Computed values

compound  theory  result
a Σ3(111) grain boundary in Ir with F for its roomy atom, in a 2-fold cell  PET-MAD (a learned potential)  ΔE_seg per defect -1.07 eV; excess volume 1.01 Å
Σ5(210) grain boundary in Cu with S in hole 1 and its roomy atom taken out and its tight atom taken out, in a 3-fold cell  PET-MAD (a learned potential)  ΔE_seg per defect -1.00 eV; excess volume 0.659 Å
Rh Σ9(221) GB with Cl segregated to both the expanded and the compressed substitutional site  DFT-r2SCAN  ΔE_seg per defect -1.90 eV; grain boundary energy (GBE) -1.63 J/m^2; excess volume 1.71 Å; specific GB resistivity γ 0.7512 fΩ m²
As diffusion along the Si³⁺-Si³⁺-O path at the Si(001)/SiO2 interface (model B, entry 3, Si-Si bond length 2.26 Å, Si-O-Si bond angle 128°)  PET-MAD (a learned potential)  reaction energy of the hop -0.956 eV; activation energy for migration 0.0774 eV
Tl jump along O–Al–O at Si(001)/SiO2 with interface roughness (Al replacing Si⁴⁺, around 19, Si–O–Si bond angles of 142° and 132°)  PET-MAD (a learned potential)  formation energy with respect to the atom in crystalline silicon -2.82 eV; activation energy for migration 0.0873 eV
monolayer Zn/Ir(111) surface with adsorbed oxygen  PET-MAD (a learned potential)  O adatom adsorption energy (1/4 ML) -3.30 eV; differential Ead of O (θ from 1/4 to 1/2 ML) -2.88 eV; incremental adsorption energy of O from 1/2 to 1 ML coverage -0.455 eV; surface-normal vibrational wavenumber of O at 1/4 ML 406 1/cm
oxygen adsorbed on Os(0001) strained by +8%  PET-MAD (a learned potential)  O adatom adsorption energy (1/4 ML) -4.15 eV; differential Ead of O (θ from 1/4 to 1/2 ML) -3.51 eV; incremental adsorption energy of O from 1/2 to 1 ML coverage -2.85 eV; surface-normal vibrational wavenumber of O at 1/4 ML 439 1/cm
oxygen on Ni(111) at +2% strain  BEEF-vdW (VASP)  O adatom adsorption energy (1/4 ML) -2.25 eV; differential Ead of O (θ from 1/4 to 1/2 ML) -1.34 eV; incremental adsorption energy of O from 1/2 to 1 ML coverage 0.0145 eV; change in work function at a coverage of 1/4 monolayer 0.78 eV; surface-normal vibrational wavenumber of O at 1/4 ML 463 1/cm
substitutional Ga on Si site 2 of plane 3, with 4 Si nearest neighbors, in sample 22 of an amorphous Ti0.50Si0.50 contact to Si  r2SCAN (VASP, relaxed)  segregation energy relative to the bulk -0.412 eV; electron SBH shift 0.585 eV; V_doped − V_undoped 1.49 Å³
BF insertion into H3C-SiH3  CCSD(T) (Psi4, jul-cc-pV(D+d)Z)  ΔrE -181.33 kJ/mol; singlet–triplet splitting of the attacking species 336.80 kJ/mol
a Σ11(113) grain boundary in Rh with O in hole 1  PET-MAD (a learned potential)  ΔE_seg per defect -0.874 eV; grain boundary energy (GBE) -0.739 J/m^2; excess volume 0.884 Å
Cu Σ19(116) GB with a loose-site vacancy  r2SCAN (our DFT code, relaxing)  ΔE_seg per defect -0.161 eV; grain boundary energy (GBE) 1.22 J/m^2; excess volume 0.532 Å
oxygen left on a one-atom-thick ruthenium overlayer on the (111) face of platinum by an exposure of 8 L to O2 at 350 K  BEEF-vdW (VASP)  adsorption energy of the last-adsorbed oxygen atoms -2.13 eV; adsorption energy averaged over all adsorbed O atoms -2.58 eV
In for Si in the film (site 1, with 3 Ti and 2 Si as neighbours) at a contact of amorphous Ti0.50Si0.50 on Si, sample 19  r2SCAN (VASP, relaxed)  segregation energy relative to the bulk -1.97 eV; electron SBH shift 0.190 eV; V_doped − V_undoped 11.4 Å³
B hop along O-Si(IV)-O (thick rough SiO2/Si(001) interface, model C, around site 25, θ(Si-O-Si) = 136° and 142°, strain ε = +1.5%, charge q = +1)  PET-MAD (a learned potential)  reaction energy of the hop -0.871 eV; activation energy for migration 2.06 eV
Si migration along the O–Pb–O pathway (Pb substituted for Si⁴⁺) at the Si(110)/SiO2 interface (model B, around site 9, Si–O–Si angles of 130° and 122°)  PET-MAD (a learned potential)  formation energy with respect to the atom in crystalline silicon -4.29 eV; reaction energy of the hop 4.06 eV